Computed values

Task: estimate the scalar-relativistic MP2 result for a two-atom system of uncharged Zn and Kr in free space (lowest electronic state found, head-on collision, by centre-of-mass energy) (remark: not checked against measurements).
Answer: distance of closest approach r<sub>0</sub> at E = 1 eV 2.426 Å, distance of closest approach r<sub>0</sub> at E = 3 eV 2.021 Å, distance of closest approach r<sub>0</sub> at E = 10 eV 1.636 Å, distance of closest approach r<sub>0</sub> at E = 30 eV 1.338 Å, distance of closest approach r<sub>0</sub> at E = 100 eV 1.040 Å and distance of closest approach r<sub>0</sub> at E = 300 eV 0.811 Å

Task: estimate the r2SCAN+rVV10 result for HfCp2Cl2 adsorbed on α-cristobalite SiO2(101) with 4.9 single silanols per nm² (coverage 0.61 per nm², intact).
Answer: shortest H···Cl hydrogen-bond distance (surface O-H donor) 2.20 Å, maximum adsorption-induced Hf–C bond length change -0.042 Å, maximum adsorption-induced Hf–Cl bond length change 0.041 Å and largest change in carbon-carbon bond length on adsorption 0.018 Å